| crystal | space group | case | theory | remark | theoretical band gap E_g [eV] |
|---|---|---|---|---|---|
| VMoSe2Te2 | P-6m2 | - | EV93 | doubtful: so small a gap may close between the k-points | 0.07 |
| ZnAl2SnO6 | P-3m1 | +2.4% isotropic strain within the (0001) plane | HSE06+D3(BJ) | - | 0.36 |